Calculated properties

Within PBEsol+U, Mg5ZnS2Te4 [Cm, No. 8] (remark: doubtful: it includes the strain energy of another functional's geometry) is found to have a formation energy referenced to the Imm2 phases of Zn3STe2 and Mg3STe2 of 19.47 meV/atom.